First-principles data

A freestanding sheet of Hf2Se6Ti (+1% uniaxial strain along a shortest lattice vector) was studied in PET-OMat-S (machine-learned potential), where its energy relative to the unstrained cell equals 0.759 meV/atom and its uniaxial stress, positive in tension equals 0.614 N/m.
Within MEAM (force field), CoCu3 (space group #47) (+3% biaxial strain in the (001) plane) is found to have an energy relative to the unstrained cell of 17.19 meV/atom and a mean in-plane stress, positive in tension of 7.488 GPa.